Computed values

formula	case	functional	remark	stable charge state across the 4H-SiC band gap [e]
CH$_3$-treated C dangling bond (Si3 back-bonded) near the SiO$_2$/4H-SiC interface on the polar faces	0.9 Å into the 4H-SiC from its (000$\bar{1}$) carbon-face interface with SiO$_2$ (interface 2)	HISS	one site in one model; shallow levels aren't counted; a lower structure may be missing; its depth differs with its charge	0.00